Calculated properties

free-standing (100) slab of polar orthorhombic (Pca21) Hf0.5Zr0.5O2 with 6 cation layers, polar axis c, Hf and Zr in alternate planes, 1×2 cell, bare, doped with 2 La for Hf and 1 O vacancy per 51 Å² cell, dopants in the second cation layer at the face with the lower vacuum level before doping by r²SCAN+rVV10 (remark: not checked against measurements) → mean La ECoN 6.2, average nearest-neighbor bond length of La 2.406 Å, average Bader charge on the lanthanum atoms 2.12 e, d_min(La–La) 3.52 Å, minimum La–oxygen vacancy separation 1.97 Å, average change in host bond vectors far from the dopant sites 0.02 Å
reaction Al(N(CH3)2)2(EtCp)* → Al(N(CH3)2)(EtCp)* + N(CH3)2* on Al/Ni-terminated NiAl(110) by r²SCAN+rVV10//rev-vdW-DF2 (remark: the same calculation in rev-vdW-DF2 missed its lab check) → Ea from the adsorbed reactant 0.66 eV, energy of the activated complex relative to the reactant in the gas phase -2.09 eV
low-density amorphous InGaZnO4 (5.53 g/cm³), In atom (bonded to 6 O; 3.59 Å from the defect) at an O vacancy holding two H (charge +2; as one H on metal and a hydroxyl; the missing O was bonded to 1 In, 1 Ga and 1 Zn; nearest metals Zn at 1.9 Å, In at 2.1 Å, Ga at 2.7 Å, Zn at 3.4 Å and Zn at 3.4 Å) by r2SCAN meta-GGA (remark: not checked against measurements; a learned potential made the glass; without the cell's charged background, about 0.2 eV higher per unit of positive charge; with the core hole its sign may differ) → In 1s binding energy shift in the initial-state approximation, relative to the In mean in the pristine film -0.12 eV, In 1s binding energy shift in the initial-state approximation, relative to the same atom without the defect 0.11 eV
TiO2 (anatase, 8 f.u.) with Ti partially replaced by 1 Y and 1 P, lowest-energy arrangement identified, zero stress, space group Cm (No. 8) by DFT (PBEsol) (remark: not checked against measurements; the anatase cell is partly reconstructed) → min. optical phonon freq. at Γ (24 atoms/cell, no NAC) 62 cm^-1, frequency of the hardest optical Γ mode in the 24-atom cell with no LO-TO correction 968 cm^-1
compacted amorphous SiO2, one HCl molecule, single-cell bottleneck in a ring containing 11 silicon and 11 oxygen atoms, center-to-nearest-atom distance 1.39 Å in the pristine glass, closest approach 2.03 Å between H and O by PBE0-D3(BJ) on r²SCAN+rVV10 geometries (remark: not checked against measurements; the glass is a bond-switching model; for the intact gas, which may also react with the glass) → energy barrier for permeation from the gas phase to the highest saddle point on the most favourable path through the glass 3.13 eV, bottleneck energy of the easiest diffusion path through the glass, relative to the most stable site 2.86 eV
O-deficient site (V_O) with 2 F added, close to the a-Al2O3/a-InGaZnO4 interface, 0.4 angstroms inside the Al2O3 (amorphous) from interface 2 by r2SCAN meta-GGA (remark: one site in one model; includes a wider rearrangement of the stack; not checked against measurements) → energy required to remove 2 F as free atoms, with the charge staying at 0 11.21 eV
free-standing (112)-oriented anatase TiO2 film (I41/amd, 6 cation layers thick), pristine surfaces, ε_biaxial = +2% by HSE06 on r²SCAN+rVV10 geometries (remark: not checked against measurements; the k-mesh can miss a band edge) → energy from the valence band maximum to the vacuum level (average of both surfaces) 8.90 eV, electron affinity E_vac − EC (avg. of both sides) 5.07 eV, calculated bandgap energy (counting any surface states) 3.8 eV
O in an interstitial position at the (011) twin GB of C54 TiSi2, area per solute 1.13 nm², axis convention a < b < c by r2SCAN meta-GGA (remark: not checked against measurements) → segregation energy for the energetically preferred site, interstitial solute in bulk TiSi2 as reference (negative = stable segregation) -0.79 eV
the reaction Zn(C2H5)2F* + MoO2F* → MoO2(C2H5)F* + Zn(C2H5)F* on Mo(110) by RPBE//rev-vdW-DF2 (remark: a bond is so stretched that an adsorbate may be little more than its pieces; the barrier may be far too high, as the path may not begin at the reactant's lowest pose; only an estimate, as no saddle converged) → activation barrier with respect to the separately adsorbed reactants 0.99 eV
H–N bond cleavage in adsorbed NH, leaving H* and N*, on RhAl(110) with mixed Al/Rh termination by rev-vdW-DF2 (remark: not checked against measurements) → energy change of the surface reaction, each species adsorbed on its own 0.63 eV
heavily titanium-doped ZnO (P63mc, 2.78% of the zinc replaced, 1.2×10²¹ dopant atoms/cm³), without spin-orbit coupling, periodic arrangement of neutral dopant atoms, undoped bulk r2SCAN cell dimensions by TASK on r²SCAN geometries (remark: the same calculation in HSE06 missed its lab check; dopant states pin the Fermi level, so the carrier count is an estimate) → cc component of the optical mass tensor for undoped host bands rigidly filled to the same electron density 0.506 mₑ, optical effective mass perpendicular to the c axis (undoped host, rigid bands, same electron concentration) 0.527 mₑ
gas-phase reaction COF2 → CF2 + O by r²SCAN-D4//PBE0-D3(BJ) (remark: not checked against measurements) → BDE at 298 K 680.1 kJ mol⁻¹
TaIr (Pmma), r2SCAN structure, axes b < c < a by r²SCAN + spin-orbit coupling → product of bulk resistivity and electron mean free path for current along a, with constant mean free path 14.8 ×10⁻¹⁶ Ω m², resistivity–mean free path product for transport along b, constant-λ approximation 6.45 ×10⁻¹⁶ Ω m², (ρ₀λ)_c, constant mean free path 10.6 ×10⁻¹⁶ Ω m², ρλ product (constant mean free path, from the direction-averaged conductivity) 9.45 ×10⁻¹⁶ Ω m²
F-terminated amorphous Al2O3 (7.2 F nm⁻²), Cl atom (bonded to Ti; Cl-Ti 2.17 Å) of intact adsorbed TiCl4, areal coverage of 0.90 per square nanometer by r²SCAN+rVV10 (remark: one small patch, and a learned potential made the glass; the surface is metastable, as it has a lower form; partly dissociated, with a bond stretched by over 18%; a bond of the surface opens) → height z (z = 0 at the top heavy atom of the adsorbate-free surface) 2.3 Å
isolated neutral Ca–Ta atom pair, lowest-lying state found, measured from the free-atom dissociation limit by scalar-relativistic MP2 (remark: not checked against measurements) → interaction potential at an internuclear distance of 0.4 Å 3815.6 eV, interaction potential at an internuclear distance of 0.45 Å 2663.1 eV, interaction potential at an internuclear distance of 0.5 Å 1902.9 eV, interaction potential at an internuclear distance of 0.6 Å 1044.0 eV, interaction potential at an internuclear distance of 0.7 Å 609.4 eV, interaction potential at an internuclear distance of 0.8 Å 363.3 eV
diamond cubic elemental silicon (Fd-3m, No. 227), Al_Si–Fe_i pair, charge +1, spin 2, about Cs symmetry, nucleus: Si with 4 Si at 2.34 to 2.41 Å and 1 Fe at 2.47 Å, 2.47 Å from the atom with the most spin, mean of 2 alike by DD-PBE0 on HSE06 geometries (remark: the isotropic part lacks core polarization) → isotropic ²⁹Si hyperfine parameter A_iso 3.05 MHz, anisotropic ²⁹Si hyperfine constant b (A∥ = a + 2b) 1.09 MHz